Computed values

We ran HSE06+D3(BJ) on BiSbP2S2 (P1) (remark: doubtful: it includes the strain energy of another functional's geometry) and found that its enthalpy of mixing ΔH_mix from the P1 end members SbPS and BiPS is 6.407 meV/atom.